Formula & Space group & Case & Functional & Result & experiment \\
\hline
cubic CaTiO3 & Pm-3m, No. 221 & - & DFT-HSE06 & computed bandgap 3.31 eV & CaTiO3 (Pnma): band gap = 3.4 eV \\
TaOSe & Cmmm, No. 65 & - & DFT-r2SCAN & near-Fermi-level density of states (DOS, window half-width ≈ 0.2 eV) 0.406 states/eV per atom & - \\
ordered Mg0.25Zn0.75O & Pmm2, No. 25 & - & SevenNet-l3i5+D3(BJ) (machine-learned potential) & average volume per atom 12.1 Å^3/atom & - \\
YScIn2N4 & Pmmm, No. 47 & ordered, space group Pmm2, 62% unlike pairs & DFT-PBE & mass per unit volume 6.616 g/cc; average nearest-neighbor distance 2.325 angstrom & - \\